First-principles data

Formula, Symmetry, Case, Functional, Defect formation enthalpy ΔHf [eV]
defect chalcopyrite HgGa2S4, I-4, "neutral H interstitial, 35-atom cell, from the pure elements", PET-OMAD-S (machine-learned potential), 0.39